{"compound": "F6SrVZn", "space_group": "P312", "system": "(11-20) facet, film thickness 8.1 Å", "method": "r2SCAN+rVV10", "maximum spin magnetic moment on a single atom [Bohr magnetons]": 2.425}
{"compound": "Zr2TiGaC", "space_group": "Cmcm", "method": "HSE", "near-Fermi-level density of states (DOS, window half-width ≈ 0.4 eV) [states/eV per atom]": 0.541, "ΔE_mix vs. Cmcm Ti3GaC and Cmcm Zr3GaC [meV per atom]": 55.20}
{"compound": "GeOSc", "space_group": "P4/nmm", "system": "Cl atom occupying an O lattice site, substitution level 1/8", "method": "r²SCAN", "substitution energy [eV]": 4.66}
{"compound": "CrTi5", "space_group": "Cmmm", "system": "(1 0 0) facet, film thickness 6.7 Å", "method": "r²SCAN", "calculated electronic band gap [eV]": 0.00}
{"compound": "HfS6SnTi", "space_group": "R3", "system": "2D sheet, 1L nanosheet", "method": "HSE06+D3(BJ)", "remark": "doubtful", "E_vac − E_CBM [eV]": 5.80}
{"compound": "Co3Rh2", "space_group": "I4/mmm", "method": "WC", "near-Fermi-level density of states (DOS, window half-width ≈ 0.2 eV) [states/eV per atom]": 1.345, "spin polarization around the Fermi energy [%]": -20.35, "maximum spin magnetic moment on a single atom [Bohr magnetons]": 1.661}
{"compound": "Hf2TiV2N5", "space_group": "R3m", "system": "C substituting for N (site 1 of 5), 1 in 20", "method": "GGA-PBEsol", "near-Fermi-level density of states (DOS, window half-width ≈ 0.4 eV) [states/eV per atom]": 0.403, "spin polarization around the Fermi energy [%]": 1.22, "maximum spin magnetic moment on a single atom [Bohr magnetons]": 0.987}
{"compound": "La5MgSc2", "space_group": "I4mm", "system": "neutral Mg self-interstitial, periodic cell with 32 atoms", "method": "DFT-LDA", "near-Fermi-level density of states (DOS, window half-width ≈ 0.4 eV) [states/eV per atom]": 1.359}
{"compound": "AgSb4Sn5", "space_group": "I4/mmm", "system": "(1 0 0) facet, film thickness 9.0 Å", "method": "HSE", "remark": "doubtful: it includes the strain energy of another functional's geometry", "γ_surf [J m⁻²]": 0.34}
{"compound": "Ag8Cu", "space_group": "C2/m", "method": "GGA-PBEsol", "volume per atom [A^3/atom]": 16.1}
{"compound": "Ag2RuSc3", "space_group": "P4/mmm", "system": "(1 1 0) facet, film thickness 4.6 Å", "method": "GGA-PBEsol", "remark": "doubtful", "near-Fermi-level density of states (DOS, window half-width ≈ 0.2 eV) [states/eV per atom]": 0.815}
{"compound": "HKNaP", "space_group": "P3m1", "system": "Rb atom occupying a K lattice site, substitution level 1/18", "method": "HSE", "calculated width of the largest electronic gap close to EF [eV]": 1.849, "calculated E_LUMO − E_HOMO [eV]": 1.849}